compound; symmetry; case; functional; calculated band gap [eV]
(11-20)-oriented Al4P2AsSb surface; P3m1; 4.0 Å film; hybrid DFT (HSE06); 2.54
Cd4HgTe2Se3; Cm; -; hybrid DFT (HSE06); 0.60